[v2-sregTM] AuNi2Se3 (No. 164), Ag(Au) center, substitution level 1/6: density of states within about 0.4 eV of the Fermi level = 0.350 states/eV per atom
[EV93] CScSeY (No. 160) (remark: doubtful: the gap is so narrow that the bands may be inverted): electron effective mass = 0.29 m_e
[PBEsol] Hf6C5 (R-3m), Nb substituting for Hf (site 2 of 3), 1 in 18: substitution energy = 0.65 eV
[HSE06] Ag2CoCu3 (No. 164) (remark: doubtful: the cells may be in different spin or electronic states, so their differences needn't come from the stated change): magnetic moment = 0.32 μB/atom
[HSE06] Al4As3GaSb2 (No. 119): calculated widest gap near the Fermi level = 1.528 eV, calculated gap between filled and empty levels = 1.528 eV
[PBEsol] BaHBr2 (P2/m), neutral Ba vacancy (16-fold site), 32-atom cell, from the pure elements: formation energy = 9.03 eV
[HISS] S2Zr, vanadium-for-Zr substitution in a sheet, 6.25% V doping: net spin moment of the cell = 1 μB, largest spin moment on one atom = 1.073 μB
[SCAN+rVV10] HfMo3V8 (No. 156), Ta(V) center (site 4 of 4), substitution level 1/24: density of states within about 0.4 eV of the Fermi level = 0.780 states/eV per atom
[PBEsol] AuCaP (No. 194), (11-20) surface, 6.3 Å thick: surface energy = 1.05 J/m2
[r2SCAN] Br2Cl3Cs2OW (No. 42): density = 4.297 g/cm³, mean distance to the nearest neighbour = 2.575 Å, lattice constant a = 10.03 Å, lattice constant b = 10.50 Å, lattice constant c = 10.74 Å, mean distance from Br to its nearest neighbour = 2.552 Å
[r2SCAN] beta-Ti3Au (Pm-3n), Ag substituting for Ti, 1 in 24: lattice constant a = 5.089 Å, mean distance from the doped site to its 14 nearest neighbours = 2.973 Å, change in volume per atom = 0.298 %
[PBEsol] NpOs2Si2 (No. 139): magnetic moment = 0.64 μB/atom